formula, symmetry, theory, result
Ag4CuSn3Se8, C2/m, r²SCAN, electron occupation of the 4d subshell per silver atom 9.8; Ag 4d-band center vs. EF (occupied states) -4.01 eV; electron occupation of the 3d subshell per copper atom 9.6; Cu 3d-band center vs. EF (occupied states) -2.68 eV; electron occupation of the 5s subshell per tin atom 1.6; Sn 5s-band center vs. EF (occupied states) -6.85 eV
C6H17AsN2O5, No. 2, r2SCAN+rVV10, electron effective mass at 6° from the c axis 0.77 mₑ; conduction-band effective mass at 11° from the a axis 0.92 mₑ; electron effective mass m* along a direction tilted 8° from the reciprocal axis b* 1.1 mₑ